At the r²SCAN level, a gallium substitutional on silicon (Ga_{Si}) in zinc-blende SiC (charge state -1) shows a Ga self-force constant (same in all directions) of 18.8 eV/Å². At the PBEsol level, beta-Ga2O3 (C2/m) (tetrahedral Ga site) shows a Ga self-force constant along the softest principal axis of 18.0 eV/Å², an on-site IFC of Ga (intermediate axis) of 22.8 eV/Å² and an on-site IFC of Ga (stiffest axis) of 25.0 eV/Å². According to HSE06, a gallium substitutional on aluminum (Ga_{Al}) in AlN (charge-neutral) has a Ga self-force constant along the softest principal axis of 19.0 eV/Å², an on-site IFC of Ga (intermediate axis) of 20.5 eV/Å² and an on-site IFC of Ga (stiffest axis) of 20.5 eV/Å². According to r²SCAN, Ga on B's site in zinc-blende BP (F-43m) (neutral) has a Ga self-force constant (same in all directions) of 20.1 eV/Å². According to r²SCAN, GaAs has a Ga self-force constant (same in all directions) of 9.6 eV/Å². At the PBEsol level, GaP shows a Ga self-force constant (same in all directions) of 10.6 eV/Å². According to HSE06, a gallium substitutional on aluminum (Ga_{Al}) in AlAs (charge-neutral) has a Ga self-force constant (same in all directions) of 9.5 eV/Å². According to r²SCAN, a gallium substitutional on beryllium (Ga_{Be}) in wurtzite BeO (charge state +1) has a Ga self-force constant along the softest principal axis of 27.9 eV/Å², an on-site IFC of Ga (intermediate axis) of 31.3 eV/Å² and an on-site IFC of Ga (stiffest axis) of 31.3 eV/Å².